Computed values

## tetragonal AgMg5 [No. 140], using the AgCd5 cell parameters
r2SCAN results
calculated band gap: 0.00 eV